the gas-phase dissociative electron attachment e⁻ + GeMeBr3 → GeMeBr2⁻ + Br was studied in B2GP-PLYP-D3(BJ)//ωB97X-D3(BJ) (remark: not checked against measurements), where its thermodynamic energy threshold E_thr at 0 K equals 0.42 eV. Within PBE0-D3(BJ)//ωB97X-D3(BJ), the gas-phase ion-pair formation e⁻ + SiMe2(OEt) → SiMe2⁻ + OEt⁺ (rearranged) + e⁻ (remark: not checked against measurements) is found to have a thermodynamic energy threshold E_thr at 0 K of 9.58 eV. Within ωB97M-V//ωB97X-D3(BJ), the gas-phase dissociative ionization e⁻ + InH(OiPr) → InH + OiPr⁺ (rearranged) + 2 e⁻ (remark: not checked against measurements) is found to have a thermodynamic energy threshold E_thr at 0 K of 7.43 eV. the gas-phase dissociative electron attachment e⁻ + MoCp2F2 → MoCp2F⁻ + F was studied in r²SCAN-D4//ωB97X-D3(BJ) (remark: not checked against measurements), where its thermodynamic energy threshold E_thr at 0 K equals 3.35 eV. Within B2GP-PLYP-D3(BJ)//ωB97X-D3(BJ), the gas-phase dissociative electron attachment e⁻ + TiMeCl3 → TiMeCl2⁻ + Cl (remark: not checked against measurements) is found to have a thermodynamic energy threshold E_thr at 0 K of 2.86 eV. Within B2GP-PLYP-D3(BJ)//ωB97X-D3(BJ), the gas-phase dissociative electron attachment e⁻ + InH2(NHMe) → InH2⁻ + NHMe (remark: not checked against measurements) is found to have a thermodynamic energy threshold E_thr at 0 K of 1.67 eV. Within PBE0-D3(BJ)//ωB97X-D3(BJ), the gas-phase dissociative electron attachment e⁻ + SeMe(SMe) → Se(SMe)⁻ + CH3 (remark: not checked against measurements) is found to have a thermodynamic energy threshold E_thr at 0 K of 0.52 eV. the gas-phase ion-pair formation e⁻ + GaMe(SiMe3) → Ga(SiMe3)⁺ + CH3⁻ + e⁻ was studied in B2GP-PLYP-D3(BJ)//ωB97X-D3(BJ) (remark: not checked against measurements), where its thermodynamic energy threshold E_thr at 0 K equals 8.25 eV. the gas-phase DEA process e⁻ + Ti(NH2) → Ti + NH2⁻ was studied in ωB97M-V//ωB97X-D3(BJ) (remark: not checked against measurements; a ground state's spin is unsure), where its thermodynamic energy threshold E_thr at 0 K equals 2.60 eV. Within r²SCAN-D4//ωB97X-D3(BJ), the gas-phase dissociative electron attachment e⁻ + AlMe2(SMe) → AlMe2⁻ + SMe (remark: not checked against measurements) is found to have a thermodynamic energy threshold E_thr at 0 K of 3.06 eV. the gas-phase dissociative electron attachment e⁻ + Ir(hfac)(C2H4)2 → Ir(hfac)(C2H4)⁻ + C2H4 (hfac: hexafluoroacetylacetonato) was studied in B2GP-PLYP-D3(BJ)//ωB97X-D3(BJ) (remark: not checked against measurements), where its thermodynamic energy threshold E_thr at 0 K equals 0.46 eV. Within ωB97M-V//ωB97X-D3(BJ), dissociative electron capture by gaseous Fe(CO)2(NO) to form the Fe(CO)(NO)⁻ anion and neutral CO (remark: not checked against measurements; spin-contaminated) is found to have a thermodynamic energy threshold E_thr at 0 K of -0.13 eV. the gas-phase ion-pair formation e⁻ + SnMe3(tBu) → SnMe3⁻ + tBu⁺ + e⁻ was studied in r²SCAN-D4//ωB97X-D3(BJ) (remark: not checked against measurements), where its thermodynamic energy threshold E_thr at 0 K equals 7.49 eV. the gas-phase dissociative electron attachment e⁻ + tBuBr → CH3CBrCH3 + CH3⁻ (parent molecule: tert-butyl bromide) was studied in r²SCAN-D4//ωB97X-D3(BJ) (remark: not checked against measurements), where its thermodynamic energy threshold E_thr at 0 K equals 3.43 eV. Within CCSD(T)//ωB97X-D3(BJ), the gas-phase dissociative ionization e⁻ + SnHEt → SnEt + H⁺ + 2 e⁻ (remark: not checked against measurements) is found to have a thermodynamic energy threshold E_thr at 0 K of 16.21 eV. the gas-phase dissociative ionization e⁻ + BMe2(AsH3) → BMe(AsH3) + CH3⁺ + 2 e⁻ was studied in ωB97M-V//ωB97X-D3(BJ) (remark: not checked against measurements; a ground state's spin is unsure; the neutral has a lower form), where its thermodynamic energy threshold E_thr at 0 K equals 13.27 eV. dissociative electron attachment to gas-phase WSF3 yielding F⁻ and WSF2 was studied in ωB97M-V//ωB97X-D3(BJ) (remark: not checked against measurements), where its thermodynamic energy threshold E_thr at 0 K equals 1.50 eV. dissociative ionization of gaseous RuH2(CO) into RuH(CO) + H⁺ + 2 e⁻ by electron impact was studied in r²SCAN-D4//ωB97X-D3(BJ) (remark: not checked against measurements), where its thermodynamic energy threshold E_thr at 0 K equals 16.53 eV. Within B2GP-PLYP-D3(BJ)//ωB97X-D3(BJ), the gas-phase ion-pair formation e⁻ + MePO3H2 → PO(OH)2⁻ + CH3⁺ + e⁻ (parent molecule: methylphosphonic acid) (remark: not checked against measurements) is found to have a thermodynamic energy threshold E_thr at 0 K of 11.33 eV. Within B2GP-PLYP-D3(BJ)//ωB97X-D3(BJ), the gas-phase dissociative ionization e⁻ + Ta(tBu)Cl4 → TaCl4⁺ + tBu + 2 e⁻ (remark: not checked against measurements) is found to have a thermodynamic energy threshold E_thr at 0 K of 9.11 eV. Within ωB97M-V//ωB97X-D3(BJ), the gas-phase ion-pair dissociation e⁻ + GeH2I2 → GeHI2⁺ + H⁻ + e⁻ (remark: not checked against measurements) is found to have a thermodynamic energy threshold E_thr at 0 K of 10.07 eV. the gas-phase dissociative ionization e⁻ + As(tBu)Cl2 → As(tBu)Cl + Cl⁺ + 2 e⁻ was studied in PBE0-D3(BJ)//ωB97X-D3(BJ) (remark: not checked against measurements), where its thermodynamic energy threshold E_thr at 0 K equals 16.33 eV. Within CCSD(T)//ωB97X-D3(BJ), the reaction SeF4(g) + e⁻ → SeF3⁻(g) + F(g) (remark: not checked against measurements) is found to have a thermodynamic energy threshold E_thr at 0 K of 0.76 eV. the gas-phase ion-pair formation e⁻ + InEt2(hmds) → InEt(hmds)⁺ + C2H5⁻ + e⁻ (hmds: bis(trimethylsilyl)amido) was studied in B2GP-PLYP-D3(BJ)//ωB97X-D3(BJ) (remark: not checked against measurements), where its thermodynamic energy threshold E_thr at 0 K equals 8.34 eV.